{"formula": "Ag3Bi", "sg": "Pm-3m", "case": "Cd substituting for Bi, 1 in 8", "xc": "PET-OMAD-S (machine-learned potential)", "substitution energy [eV]": -0.35}
{"formula": "Hf3Ru2", "sg": "P-3, no. 147", "case": "point defect Co_Ru (8-fold site), 1 out of 12", "xc": "PET-OMat-S (machine-learned potential)", "substitution energy [eV]": -0.43}